Computed values

With r2SCAN on HSE06 geometries, we obtain for a pair made of N on the O site and F on the O site (N_O–F_O) in ferroelectric orthorhombic HfO₂ (charge +1, spin 1/2, on the O site with 3 Hf at a mean 2.10 Å and the O site with 3 Hf at a mean 2.10 Å, about C1 symmetry, nucleus: O with 3 Hf at 2.03 to 2.17 Å, 2.63 Å from the atom with the most spin) (remark: the electron may be partly the host's own) a ¹⁷O nuclear quadrupole coupling e²Qq/h of 1.71 MHz and a spin-up minus spin-down electron count in the atom's Voronoi cell of 0.051 electrons.